Zn2SiF8 [C2/m] was studied in DFT (r2SCAN), where its n-type DOS effective mass equals 0.53 mₑ, its N_c at 300 K equals 9.6e+18 cm⁻³, its spacing of the two lowest CBs equals 2.85 eV, its hole mass equals 3.3 mₑ, its density-of-states mass m_d* for holes equals 17 mₑ and its effective density of states in the valence band at 300 K equals 1.7e+21 cm⁻³.

Within r2SCAN shifted to the HSE06 gap+SOC, ordered PbBr₁.₅Cl₀.₅ [#12] is found to have a principal index of refraction at λ = 589 nm with vibration direction 15° from c of 2.29, a n (E ∥ b, λ = 589 nm) of 2.36 and a principal refractive index at 589 nm (42° from a) of 2.39.

CaMg5 [Cmmm] was studied in DFT (r2SCAN), where its intraband plasma frequency equals 6.09 eV, its √⟨v_F²⟩ equals 8.17 ×10⁵ m/s, its bulk resistivity × electron mean free path equals 11.3 ×10⁻¹⁶ Ω m², its lowest Drude plasma frequency equals 5.93 eV, its ω_p,max equals 6.27 eV and its ρλ along the most favorable axis equals 10.8 ×10⁻¹⁶ Ω m².

Within DFT (r2SCAN), RaLi₄N₂ [#141] is found to have an effective mass of electrons in the (001) plane of 0.29 mₑ and an electron effective mass along c of 0.23 mₑ.